Simulation summary

| Crystal | Theory | Remark | Thermochemical threshold energy at 0 K [eV] |
|---|---|---|---|
| SiI⁺ formation from gas-phase SiClI (e⁻ + SiClI → SiI⁺ + Cl + 2e⁻) | B2GP-PLYP-D3(BJ)//ωB97X-D3(BJ) | not checked against measurements | 11.39 |
| process TiCl(OH)3(g) + e⁻ → Ti(OH)3(g) + Cl⁺(g) + 2e⁻ | CCSD(T)//ωB97X-D3(BJ) | not checked against measurements; some of this molecule's thresholds have a large triples correction | 17.15 |
| process HfI3(g) + e⁻ → HfI2(g) + I⁺(g) + 2e⁻ | CCSD(T)//ωB97X-D3(BJ) | not checked against measurements; includes a large, rough spin-orbit shift | 13.87 |
| the gas-phase dissociative ionization e⁻ + Se(OH)(OiPr) → Se(OiPr)⁺ + OH + 2 e⁻ | ωB97M-V//ωB97X-D3(BJ) | not checked against measurements | 11.22 |